DFT results

Calculations on hexagonal CeAuIn [P6̄2m, #189] with r2SCAN meta-GGA yield a ħω_p (intraband, unscreened) of 2.60 eV, a smallest principal value of unscreened ħω_p of 1.96 eV, a lowest bulk plasmon energy of 12.33 eV, a plasmonic quality factor −ε_1/ε_2 at 633 nm of 0.19, a fraction of incident sunlight absorbed by an opaque specimen of 44 % and a T_lum (film thickness 10 nm) of 26 %.
Calculations on orthorhombic Sc₆RhGa₅ [Cmmm, #65] with r2SCAN meta-GGA yield an elastic constant C11 of 167 GPa, an elastic constant C12 of 28.0 GPa, an elastic constant C13 of 82.4 GPa, an elastic constant C22 of 173 GPa, an elastic constant C23 of 75.9 GPa and an elastic constant C33 of 116 GPa.
With r2SCAN meta-GGA, we obtain for tetragonal Ni₂CuZn₅ [I4/mmm, #139] a spectral position of the reflectivity minimum of 610 nm and a reflectance R(λ_dip) of 38 %.
Calculations on rhombohedral BaBiO₃ [R3̄, #148] with r2SCAN meta-GGA yield a volume-normalised absorption cross-section of a small spherical particle in water over 400–700 nm of 3.0 μm²/μm³ and a volume-normalised absorption cross-section of a small spherical particle in water over 700–1350 nm of 9.3 μm²/μm³.